DFT results

At the optB86b-vdW on r2SCAN geometries level, Na solute in C1 Ta2 (space group No. 164) (chemical potentials bounded by the elemental phases or spontaneous vacancy formation, competing compounds not considered) (remark: the same calculation in r2SCAN missed its lab check) shows an activation energy for Ta-vacancy-mediated diffusion at equilibrium under Ta-rich conditions, referenced to the most stable site of 8.05 eV and an activation energy for Ta-vacancy-mediated diffusion at equilibrium under C-rich conditions, referenced to the most stable site of 7.06 eV.